Simulation summary

Within transition-state theory on rev-vdW-DF2//r²SCAN+rVV10, the etch step (*O)3SiF + HF(g) → (*O)2SiF2 + *OH (HF breaking the Si-O back bond) on amorphous SiO₂ with an OH coverage of 4.1 nm⁻² (Si site, starting bonds (Å): F 1.59, O 1.60, O 1.63, O 1.63, cell 1.45 nm²) (remark: r2SCAN+rVV10 missed its lab check on barriers; one patch of a glass that a learned potential made; one site of one small amorphous model; the reference surface relaxed to a lower form; the surface is metastable, as it has a lower form) is found to have a log10 of the rate per empty site in s⁻¹ for gas-phase reactant at 1 Torr crossing the barrier at 25 °C of -7.0, a log10 of the rate per empty site in s⁻¹ for gas-phase reactant at 1 Torr crossing the barrier at 250 °C of -2.9, a log10 of the rate per empty site in s⁻¹ for gas-phase reactant at 1 Torr crossing the barrier at 600 °C of -0.6, a log10 of the first-order rate constant in s⁻¹ for reaction of the adsorbed reactant at 25 °C of -6.1, a log10 of the first-order rate constant in s⁻¹ for reaction of the adsorbed reactant at 250 °C of 1.8 and a log10 of the first-order rate constant in s⁻¹ for reaction of the adsorbed reactant at 600 °C of 5.9. Within transition-state theory on HSE06-D3(BJ)//r²SCAN+rVV10, the etch step (*Si)2(*SiF)SiF + HCl(g) → (*Si)2SiClF + *SiHF (HCl breaking the Si-Si dimer bond) on Si(100)-(2×1), with one F on each dimer atom (1.18 nm² cell) (remark: r2SCAN+rVV10 missed its lab check on barriers) is found to have a log10 reaction rate (s⁻¹ per free site, from gas, 1 Torr, 25 °C) of -19.2, a log10 reaction rate (s⁻¹ per free site, from gas, 1 Torr, 250 °C) of -9.8, a log10 reaction rate (s⁻¹ per free site, from gas, 1 Torr, 600 °C) of -4.7, a base-10 logarithm of the first-order rate constant in s⁻¹ for reaction of the adsorbed reactant at 25 °C of -12.7 and a base-10 logarithm of the first-order rate constant in s⁻¹ for reaction of the adsorbed reactant at 250 °C of -2.3.